{"formula": "GeSiO4", "sg": "Cc", "xc": "LDA", "remark": "doubtful: it includes the strain energy of another functional's geometry", "E_f [eV atom⁻¹]": -2.40}